Simulation summary

Compound & Symmetry & System & Functional & Remark & Result \\
\hline
TiRu$_2$Sb & P4/mmm, no. 123 & - & PET-MAD-S 1.6 (machine-learned potential) & - & volume per atom 15.5 Å³ per atom \\
CaBi$_2$ZrO$_6$ & R3, no. 146 & at p = 3 GPa & r2SCAN+D3(BJ) & - & volume per atom 14.3 Å³ per atom \\
AgCuZnSiTe$_4$ & I$\bar{4}$, no. 82 & - & r2SCAN & doubtful & CBM effective mass 0.27 mₑ \\
ordered In$_{0.25}$Al$_{0.75}$Sb & I$\bar{4}$2m, no. 121 & +1% equibiaxial strain in (100) & r2SCAN & - & unit-cell parameter c 12.65 Å; mass density 4.562 g cm⁻³; mean distance to the closest neighbouring atom 2.701 Å; minimum first-shell distance around In 2.829 Å; maximum first-shell bond length around indium 2.829 Å; strain perpendicular to the (100) plane -0.976 % \\
cesium tellurium iodide (Cs$_2$TeI$_6$) & Fm$\bar{3}$m, no. 225 & - & r2SCAN+D3(BJ)-ATM & - & lowest optical-branch frequency at the BZ center (negative for an imaginary mode) 14.04 cm^-1; ε$_∞$ (isotropic average) 5.056; static refractive index n(0) averaged over directions 2.248; extraordinary minus ordinary refractive index 0.000 \\
Rb$_2$NbMnF$_6$ & Fm$\bar{3}$m, no. 225 & - & TPSSh & - & calculated bandgap 1.63 eV \\
Na$_2$ZnSnSe$_2$S$_2$ & C2, no. 5 & - & r2SCAN & - & average distance from S to its 4 nearest neighbors 2.562 Å; average distance from Se to its 4 nearest neighbors 2.666 Å \\
CdHg4Zn3Te8 & P3m1 & - & r2SCAN+D4 & - & ΔH$_f$ -0.33 eV atom⁻¹ \\
W$_2$GaC & R3m, no. 160 & +1.2% equibiaxial strain in (0001) & PBEsol & - & lowest optical-branch frequency at the BZ center (negative for an imaginary mode) 113.4 cm^-1 \\
InGa$_5$As$_6$ & P3m1, no. 156 & - & r2SCAN & - & lowest optical-branch frequency at the BZ center (negative for an imaginary mode) 35.51 cm^-1 \\
ScNb$_2$Zn & P4/mmm, no. 123 & - & r2SCAN & - & lowest optical-branch frequency at the BZ center (negative for an imaginary mode) 140.1 cm^-1 \\
CdInAlSe$_3$Te & P1, no. 1 & uniaxially strained by +2.4% along [100] & PET-OMat-S (machine-learned potential) & - & volume per atom 30.4 Å³ per atom \\
VGeAs & I4mm, no. 107 & in the NbGeAs lattice & optB88-vdW & without LO-TO splitting & maximum zone-center phonon frequency (no LO-TO splitting) 200 cm^-1 \\
YAgCu & I4mm & - & PET-OMAD-S (machine-learned potential) & - & lowest optical-branch frequency at the BZ center (negative for an imaginary mode) 120.7 cm^-1 \\
Ga6P3As2Sb & Pmm2 & - & PBEsol & - & polycrystalline P-wave velocity 5.202 km/s; polycrystalline shear wave velocity 3.020 km/s; Debye temperature from elastic wave velocities 354.9 K \\
CdSiPSb & I2$_1$2$_1$2$_1$, no. 24 & - & WC & - & CBM effective mass 0.07 mₑ \\